We ran HSE06 at r²SCAN's lattice on the (V_Mg + N_O) complex in magnesium oxide (Fm-3m, #225) (charge +1, Cs symmetry, local vibrational mode: the only one, mainly a stretch of O-N) (remark: its lab check passed, but had no case like this) and found that its harmonic wavenumber is 1291 cm-1.
When Ir on Al's site in InAlP2 (P-4m2) is calculated with HSE06 hybrid DFT (remark: spin-orbit coupling matters here, and is left out; less sure for a partly filled d or f shell; a charge may not be stable), the transition level above valence band (-1/-2) is 2.05 eV and the transition level below conduction band (-1/-2) is 0.21 eV.
When the (V_Ti + Hᵢ) complex in titanium disilicide (Cmcm, #63) is calculated with RPBE (remark: not checked against measurements), the formation energy relative to that of H's most stable site (extreme Ti-rich limit, where a native defect costs no energy) is 2.74 eV, the formation energy relative to that of H's most stable site (extreme Si-rich limit, where a native defect costs no energy) is 0.00 eV and the formation energy relative to that of H's most stable site (chemical potentials midway between their two extremes) is 1.10 eV.
When the etch step (*N)2(*NH)SiH + HF(g) + HF(g) → (*N)2(*NH)SiF + HF(g) + H2(g) (HF replacing H, with a second HF as the proton's relay) on (0001) face of β-Si₃N₄ carrying 6.0 Si–H and 6.0 NH per nm² (in-plane cell area of 1.50 nm²) is calculated with transition-state theory on rev-vdW-DF2//r²SCAN+rVV10 (remark: r2SCAN+rVV10 missed its lab check on barriers), the log10 of the rate constant of crossing the barrier in s⁻¹ (from the adsorbed state, 25 °C) is -13.3, the log10 of the rate constant of crossing the barrier in s⁻¹ (from the adsorbed state, 250 °C) is -2.5 and the log10 of the rate constant of crossing the barrier in s⁻¹ (from the adsorbed state, 600 °C) is 3.3.
We ran r²SCAN+rVV10 on rescaled rev-vdW-DF2 geometries on a single Pd-for-Co substitution 2.1 Å under the mixed Al–Co termination of CoAl(110) (remark: the same calculation in rev-vdW-DF2 missed its lab check on pure metals; the slab may have a lower magnetic state) and found that its substitution energy (Pd taken from solid Pd, Co returned to ferromagnetic solid Co) is -0.51 eV and its segregation energy (from the like site 4.1 Å deep, negative if this site is favored) is -0.31 eV.
When As on Si's site near the interface of Si4O5N2 on Si(001) (1.6 Å into the amorphous Si4O5N2 from interface 2, at a site bonded to 1 N + 3 O) is calculated with HSE06 hybrid DFT (remark: one site in one model), the net spin moment (charge state +1) is 0.00 μB, the length of the As atom's shortest bond, to O (charge state +1) is 1.769 Å and the intrinsic atomic orbital (IAO) charge of the As atom (charge state +1) is 0.90 e.
We ran optB88-vdW//rev-vdW-DF2 on the reaction RuCp2* → Ru(Cp)* + (Cp)* on Al-terminated RuAl(100) precovered with 22.3 Ru per nm² (A = 1.61 nm²) (remark: the same calculation in rev-vdW-DF2 missed its lab check on clean surfaces' barriers; the program warned about an electronic state; the search may have missed a lower arrangement of the layer; it binds differently on the clean surface; the clean surface's value is doubtful) and found that its energy of the transition state less that on the clean surface, both relative to the gas is -6.60 eV.
We ran optB88-vdW//rev-vdW-DF2 on an adlayer of cod on Ir(100) (1.86 nm² cell, cod: 1,5-cyclooctadiene) (remark: not checked against measurements; at best metastable in rev-vdW-DF2; a forced packing, past saturation) and found that its mean adsorption energy per adsorbate (negative if bound) (4.8 per nm²) is 0.63 eV.
We ran HSE06 hybrid DFT on Y_Zr in zircon (ZrSiO₄) (charge +1, spin 1, about C1 symmetry, nucleus: Si with 4 O at 1.60 to 1.66 Å, 3.54 Å from the atom with the most spin) (remark: the isotropic part lacks core polarization) and found that its principal ²⁹Si hyperfine value (smallest in size) is 10.6 MHz, its principal ²⁹Si hyperfine value (middle in size) is 12.0 MHz and its principal ²⁹Si hyperfine value (largest in size) is 12.4 MHz.
When the reaction La-O-H* + GaMe3 → La-O-GaMe2* + CH4 (next cycle's ligand exchange; following O-H* + LaCp3 → O-La(C5H5)2* + CpH and then O-La(C5H5)2* + H2O → O-La(C5H5)(OH)* + CpH and then O-La(C5H5)(OH)* + H2O → O-La(OH)2* + CpH; the grafted La is bonded to two O and two OH of the surface) on α-cristobalite SiO2(101) with 4.9 single silanols per nm² (1.63 nm² cell) is calculated with HSE06-D3(BJ)//r²SCAN+rVV10 (remark: the starting surface has a lower form), the calculated gap of the thin slab with its surface states (before the step) is 6.73 eV, the highest occupied level of the slab (before the step, relative to vacuum) is -7.96 eV, the lowest unoccupied level of the slab (before the step, relative to vacuum) is -1.23 eV, the calculated gap of the thin slab with its surface states (at the transition state) is 5.37 eV, the calculated gap of the thin slab with its surface states (after the step, with any gaseous product gone) is 5.65 eV and the highest occupied level of the slab (after the step, with any gaseous product gone, relative to vacuum) is -6.78 eV.
When the etch step (*GeH)(*Si)2Si(OH) + H2O(g) → (*Si)2Si(OH)2 + *GeH2 (H2O breaking the Si-Ge dimer bond) on OH- and H-capped Si₀.₅Ge₀.₅(100) (each dimer's Si bearing OH, its Ge bearing H, on alternate sides of the row) (one Si whose initial neighbour distances are O 1.66, Si 2.35, Si 2.37, Ge 2.47 Å, in a 1.22 nm² cell) is calculated with RPBE//r²SCAN+rVV10 (remark: not checked against measurements; one random arrangement of the alloy), the adsorption energy before reaction (negative if bound) is -0.18 eV and the reaction energy (from the separated reactants to the product) is -0.34 eV.
When a Pca2_1 Hf₀.₅Zr₀.₅O₂(001) ferroelectric capacitor with TiC(110) top and bottom electrodes in short circuit (8 cation planes thick, ordered alloy, rock-salt TiC strained to fit the film, single domain, polarization counted from cubic fluorite) is calculated with r²SCAN+rVV10 (remark: not checked against measurements; an electrode reconstructed; an interface reacted), the out-of-plane polarization in the film's middle as a share of the bulk's is 88 %.